r²SCAN with HSE06 band edges predicts that interstitial Sn in RbSn2(PO4)3 [R-3] (remark: further charges may be stable) has a ZPL of the conduction-band-to-defect transition (initial charge state +4) of 4.67 eV, a Franck–Condon shift for electron capture at charge +4 of 1.58 eV, a mean phonon energy ħω for electron capture at q = +4 of 64 meV, a lower bound to the Huang-Rhys S factor for electron capture at a centre in charge state +4 of 24.8, a classical activation energy for non-radiative electron capture by a centre of charge +4 of 1.51 eV and an Eem (radiative e⁻ capture, initial charge +4) of 3.09 eV.
r²SCAN+rVV10 with HSE06 band edges gives a tellurium monovacancy (V_Te) in Ta6O13(TeO3)2 [P63/m, no. 176] a photoluminescence linewidth at 300 K for recombination of a conduction-band electron with the defect in charge state +2 of 0.75 eV.
r²SCAN with HSE06 band edges predicts that interstitial H in Mg3TeO6 [R-3] (in the growth that favours it most) has an E_form at the VBM (q = +1) of -1.86 eV and an E_form at the VBM (q = -1) of 6.68 eV.
DFT-r2SCAN predicts that the (11-20) face of La3ZnAlS7 [P63, no. 173] (La-terminated, with S beneath) has a surface formation energy of 0.78 J m-2.
r²SCAN+rVV10 gives the (001) face of MgSn3Te4 [P4/mmm, no. 123] (terminated by a half-occupied layer of SnTe, with Sn beneath) an outward displacement of the outermost Sn atoms relative to the slab centre of -0.49 Å and an outward displacement of the outermost Te atoms relative to the slab centre of -0.20 Å.
DFT-r2SCAN gives the (010) surface of Tb2Rh3Sn5 [Cmc21] (ending in Rh over Sn and Sn) a work function φ of 4.40 eV.
r²SCAN+rVV10 with HSE06 band edges predicts that Li on Mg's site in MgHg3Se4 [P-43m] (in the growth that favours it most) (remark: further charges may be stable) has an E_form at the VBM (q = +1) of 0.68 eV and an E_form at the VBM (q = -1) of 0.82 eV.
DFT-r2SCAN predicts that the (010) face of Ag3Sb [Pmm2, no. 25] (terminated by a half-occupied layer of AgSb, with 2 Ag beneath) has an outward displacement of the outermost Ag atoms relative to the slab centre of -0.32 Å and an outward displacement of the outermost Sb atoms relative to the slab centre of -0.05 Å.
r²SCAN with HSE06 band edges gives W on Sc's site in ScWN3 [P21/m] (in equilibrium with the phases into which the crystal would decompose) a formation energy (EF = Eg/2) of 0.39 eV.
DFT-HSE06 gives the (001) face of MgCdSi2P4 [I-4, no. 82] (terminated by a half-occupied layer of P, with CdSi beneath, from the bulk band edges) an EA of 4.14 eV.
DFT-r2SCAN predicts that the (001) surface of In4GeS3 [I4/mmm] (ending in In2S2 over In2GeS) has a work function φ of 4.17 eV.
DFT-r2SCAN predicts that the (10-10) face of kagome CoSn (terminated by a half-occupied layer of CoSn, with Sn beneath) has a mean in-plane tensile surface stress of 1.6 N/m.